DFT results

* low-density amorphous InGaZnO4 (4.75 g/cm³), Zn atom (bonded to 4 O; 2.79 Å from the defect) at interstitial H (charge +1; as a hydroxyl; nearest metals Zn at 2.5 Å, In at 2.6 Å, Ga at 2.6 Å, Zn at 2.6 Å and Zn at 2.8 Å): DFT-r2SCAN (remark: not checked against measurements; a learned potential made the glass; includes a lasting rearrangement of the glass; without the cell's charged background, about 0.2 eV higher per unit of positive charge; with the core hole its sign may differ) initial-state Zn 1s binding energy relative to the average for zinc in the defect-free film 0.15 eV, Zn 1s binding energy shift without final-state effects, relative to the same atom in the absence of the defect -0.27 eV
* amorphous In-Ga-Zn-O (In:Ga:Zn = 1:1:2), Zn atom (bonded to 4 O; 2.83 Å from the defect) at an O vacancy holding one H (charge +1; as H on metal; the missing O was bonded to 1 In and 2 Zn; nearest metals Zn at 1.8 Å, In at 2.0 Å, Zn at 2.8 Å, Zn at 2.9 Å and Zn at 3.0 Å): DFT-r2SCAN (remark: not checked against measurements; a learned potential made the glass; without the cell's charged background, about 0.2 eV higher per unit of positive charge; with the core hole its sign may differ) initial-state Zn 1s binding energy relative to the average for zinc in the defect-free film 0.44 eV, Zn 1s binding energy shift without final-state effects, relative to the same atom in the absence of the defect 0.32 eV
* amorphous In-Ga-Zn oxide (In:Ga:Zn = 1:1:4), Zn atom (bonded to 4 O; 2.53 Å from the defect) at interstitial H (charge +1; as a hydroxyl; nearest metals In at 2.5 Å, Zn at 2.5 Å, Zn at 2.5 Å, Zn at 2.7 Å and In at 2.8 Å): DFT-r2SCAN (remark: not checked against measurements; a learned potential made the glass; includes a lasting rearrangement of the glass; without the cell's charged background, about 0.2 eV higher per unit of positive charge; with the core hole its sign may differ) initial-state Zn 1s binding energy relative to the average for zinc in the defect-free film 0.13 eV, Zn 1s binding energy shift without final-state effects, relative to the same atom in the absence of the defect 0.20 eV
* amorphous In-Ga-Zn-O (In:Ga:Zn = 2:3:1), Zn atom (bonded to 4 O; 3.53 Å from the defect) at an O vacancy holding one H (charge -1; as H on metal; the missing O was bonded to 1 In and 2 Ga; nearest metals Ga at 2.0 Å, In at 2.1 Å, Ga at 2.2 Å, Ga at 2.6 Å and Ga at 3.4 Å): DFT-r2SCAN (remark: not checked against measurements; a learned potential made the glass; it may ionize in a larger cell; metals trap two of the electrons, and in HSE06 such forms are almost never as stable as charge +1; without the cell's charged background, about 0.2 eV higher per unit of positive charge; with the core hole its sign may differ) initial-state Zn 1s binding energy relative to the average for zinc in the defect-free film -0.55 eV, Zn 1s binding energy shift without final-state effects, relative to the same atom in the absence of the defect -0.25 eV
* amorphous In-Ga-Zn oxide (In:Ga:Zn = 1:3:2), Zn atom (bonded to 5 O; to 3 O without the defect; 2.40 Å from the defect) at an O vacancy (charge +2; the missing O was bonded to 1 In, 1 Ga and 1 Zn; nearest metals Zn at 2.4 Å, In at 2.5 Å, Ga at 2.8 Å, Zn at 3.1 Å and Zn at 3.3 Å): DFT-r2SCAN (remark: not checked against measurements; a learned potential made the glass; without the cell's charged background, about 0.2 eV higher per unit of positive charge; with the core hole its sign may differ) initial-state Zn 1s binding energy relative to the average for zinc in the defect-free film 0.38 eV, Zn 1s binding energy shift without final-state effects, relative to the same atom in the absence of the defect -0.28 eV
* amorphous In-Ga-Zn-O (In:Ga:Zn = 5:1:6), Zn atom (bonded to 4 O; 3.50 Å from the defect) at an O vacancy (charge 0; the missing O was bonded to 1 In, 1 Ga and 2 Zn; nearest metals Ga at 1.7 Å, In at 1.8 Å, Zn at 1.9 Å, Zn at 2.8 Å and Zn at 2.9 Å): DFT-r2SCAN (remark: not checked against measurements; a learned potential made the glass; with the core hole its sign may differ) initial-state Zn 1s binding energy relative to the average for zinc in the defect-free film -0.12 eV, Zn 1s binding energy shift without final-state effects, relative to the same atom in the absence of the defect 0.19 eV
* amorphous In-Ga-Zn-O (In:Ga:Zn = 2:1:3), Zn atom (bonded to 4 O; 3.77 Å from the defect) at an O vacancy (charge 0; the missing O was bonded to 2 In, 1 Ga and 1 Zn; nearest metals In at 1.9 Å, In at 2.2 Å, Ga at 2.4 Å, Zn at 3.0 Å and Zn at 3.4 Å): DFT-r2SCAN (remark: not checked against measurements; a learned potential made the glass; includes a lasting rearrangement of the glass; with the core hole its sign may differ) initial-state Zn 1s binding energy relative to the average for zinc in the defect-free film 0.38 eV, Zn 1s binding energy shift without final-state effects, relative to the same atom in the absence of the defect 0.15 eV
* amorphous In-Ga-Zn oxide (In:Ga:Zn = 2:1:1), Zn atom (neighbours O at 1.90, 1.91, 2.05 and 2.31 Å; nearest metal Ga at 3.21 Å; 3.06 Å from the defect) at an O vacancy (charge +2; the missing O was bonded to 3 In and 1 Zn; nearest metals In at 2.1 Å, In at 2.4 Å, Zn at 2.5 Å, In at 2.8 Å and Zn at 3.1 Å): DFT-r2SCAN (remark: not checked against measurements; a learned potential made the glass; includes a lasting rearrangement of the glass; without the cell's charged background, about 0.2 eV higher per unit of positive charge; with the core hole its sign may differ) initial-state Zn 1s binding energy relative to the average for zinc in the defect-free film 0.08 eV, Zn 1s binding energy shift without final-state effects, relative to the same atom in the absence of the defect -0.24 eV
* a-Ga-Zn-O (cation ratio Ga:Zn = 1:5), Zn atom (bonded to 4 O; 3.95 Å from the defect) at an O vacancy (charge 0; the missing O was bonded to 4 Zn; nearest metals Zn at 1.5 Å, Zn at 1.7 Å, Zn at 2.0 Å, Zn at 2.1 Å and Zn at 2.8 Å): DFT-r2SCAN (remark: not checked against measurements; a learned potential made the glass; with the core hole its sign may differ) initial-state Zn 1s binding energy relative to the average for zinc in the defect-free film 0.06 eV, Zn 1s binding energy shift without final-state effects, relative to the same atom in the absence of the defect 0.06 eV
* amorphous In-Ga-Zn-O (In:Ga:Zn = 1:3:6), Zn atom (bonded to 3 O; to 4 O without the defect; 2.49 Å from the defect) at an O vacancy holding two H (charge +2; as one H on metal and a hydroxyl; the missing O was bonded to 1 In, 1 Ga and 1 Zn; nearest metals Ga at 2.1 Å, Zn at 2.5 Å, In at 2.7 Å, Zn at 3.3 Å and Ga at 3.5 Å): DFT-r2SCAN (remark: not checked against measurements; a learned potential made the glass; without the cell's charged background, about 0.2 eV higher per unit of positive charge; with the core hole its sign may differ) initial-state Zn 1s binding energy relative to the average for zinc in the defect-free film 0.94 eV, Zn 1s binding energy shift without final-state effects, relative to the same atom in the absence of the defect 0.84 eV
* amorphous In-Ga-Zn-O (In:Ga:Zn = 4:2:3), Zn atom (bonded to 4 O; to 5 O without the defect; 2.72 Å from the defect) at an O vacancy (charge +2; the missing O was bonded to 1 In, 1 Ga and 2 Zn; nearest metals Zn at 2.1 Å, In at 2.5 Å, Ga at 2.6 Å, Zn at 2.7 Å and Zn at 3.5 Å): DFT-r2SCAN (remark: not checked against measurements; a learned potential made the glass; includes a lasting rearrangement of the glass; without the cell's charged background, about 0.2 eV higher per unit of positive charge; with the core hole its sign may differ) initial-state Zn 1s binding energy relative to the average for zinc in the defect-free film -0.34 eV, Zn 1s binding energy shift without final-state effects, relative to the same atom in the absence of the defect -0.20 eV
* amorphous Ga-Zn oxide (Ga:Zn = 1:2), Zn atom (bonded to 5 O; 3.26 Å from the defect) at interstitial H (charge -1; as H on metal; nearest metals Zn at 1.6 Å, Zn at 1.8 Å, Ga at 2.8 Å, Ga at 2.9 Å and Ga at 3.1 Å): DFT-r2SCAN (remark: not checked against measurements; a learned potential made the glass; usually not the lowest form at this charge; without the cell's charged background, about 0.2 eV higher per unit of positive charge; with the core hole its sign may differ) initial-state Zn 1s binding energy relative to the average for zinc in the defect-free film -0.05 eV, Zn 1s binding energy shift without final-state effects, relative to the same atom in the absence of the defect -0.05 eV